Calculated properties

1. I$_4$KLi$_2$Rb (Amm2): r2SCAN meta-GGA electron effective mass 0.34 mₑ
2. Cr6PdPtN2 (Fm-3m): PBEsol+DMFT maximum long-time d-shell magnetic moment in the paramagnetic phase 1.031 μ_B, highest instantaneous on-site magnetic moment of the d electrons 2.307 μ_B, QP mass enhancement 2.109
3. BiO$_8$Sb$_3$ (C2), +3% (001) biaxial strain: HSE06 hybrid DFT computed band gap 3.51 eV
4. AuGa$_4$Ru$_2$ (I4/mmm): r²SCAN+SOC computed band gap 0.00 eV
5. GeNbP (P4/nmm): DFT (PBEsol) computed band gap 0.00 eV
6. Ag$_2$Ni$_2$SbSn (P4mm): MACE-MPA-0 (machine-learned potential) atomic volume 17.5 Å3/atom
7. L21 AlCu$_2$Ti, +1.6% (001) biaxial strain: HISS computed band gap 0.00 eV
8. LuO$_3$Y (Pnma), +3% (001) biaxial strain: PET-OMAD-S+D3(BJ) (machine-learned potential) E$_{strain}$ 16.34 meV/atom, average of the two in-plane principal stresses (tension taken as positive) 6.276 GPa
9. CdCu2SiSe4 (I-42m): r2SCAN meta-GGA min. optical phonon freq. at Γ (imag. as negative) 46.81 cm^-1
10. CdFHO (Pnma): r2SCAN meta-GGA enthalpy of formation -1.67 eV per atom
11. InCuSn (F-43m): PET-OMat-S (machine-learned potential) polycrystalline P-wave velocity 3.424 km s⁻¹, shear sound speed (polycrystalline) 1.587 km s⁻¹, elastic-constant Debye temperature T$_D$ 190.0 K
12. ferroelectric LiNbO$_3$, +0.5% (11-20) biaxial strain: HSE06 hybrid DFT min. optical phonon freq. at Γ (imag. as negative) 152.6 cm^-1
13. GaMgNbOs (F-43m): LAK computed E$_g$^dir 1.177 eV
14. NbVW2 (Fm-3m): r2SCAN meta-GGA (remark: without LO-TO splitting) highest Γ-point phonon frequency 275 cm^-1
15. GeHf$_2$N$_4$ (I-42d), +2.4% strain applied along the [001] axis: DFT (PBEsol) (remark: without LO-TO splitting) highest Γ-point phonon frequency 769 cm^-1
16. HfS$_6$TiZr (P3m1), +1.5% strain applied along the [11-20] axis: r²SCAN+D3(BJ) (remark: without LO-TO splitting) highest Γ-point phonon frequency 364 cm^-1